First-principles data

compound, space group, case, functional, remark, result
Cu1 Gd1 O2, "P6₃/mmc, hexagonal", -1% (0001) biaxial strain, DFT-HSE06, without LO-TO splitting, highest optical phonon frequency at Γ 724 1/cm
In2 S1 Se2, "Cc, monoclinic", -, DFT (LDA), -, E_form -0.54 eV per atom
Cu1 Hf1 Pd1 Ti1, "P4mm, tetragonal", -, PET-OMat-S (machine-learned potential), -, E_form -0.39 eV per atom
Cu1 O4 Sr2, "I4/mmm, tetragonal", under 16 GPa, DFT-r2SCAN, -, mean atomic volume 11.7 Å^3/atom